Computed values

| crystal | case | method | interatomic distance d(Co-N) [Å] | shortest distance from the central cobalt atom to a ligand carbon atom [Å] | longest centre–ligand distance r_max(Co–C) [Å] | N-Co-cod angle [degrees] |
|---|---|---|---|---|---|---|
| gaseous Co(NH2)(cod)⁻ | doublet, anion of: amido(1,5-cyclooctadiene)cobalt | ωB97X-D3(BJ) | 1.912 | 2.007 | 2.066 | 157 |